crystal & symmetry & theory & E_hull [meV/atom] & cohesive energy Ec [eV atom⁻¹] & ρ [g cm⁻³] & formation enthalpy with spin-orbit coupling [eV atom⁻¹] \\
\hline
In2PaNbO8 & Cmmm & r2SCAN meta-GGA & 32 & 6.09 & 7.13 & -2.739 \\